Compound & System & Functional & Remark & Energy of attraction between the defect and the domain wall (negative if they repel) [eV] & Magnitude of ΔE between the domains on either side of the wall [eV] \\
\hline
Ce in place of Hf at the 180° domain wall on (010) in polar orthorhombic (Pca21) HfO2 & with the tetragonal pattern reversed and the polar layers in register, which is locally Pbca, charge 0, defect at (0, 0, 0) of the non-polar parent's cell, one defect per 53 Å² of wall & r2SCAN on r2SCAN+rVV10 geometries & not checked against measurements & 0.018 & 0.000 \\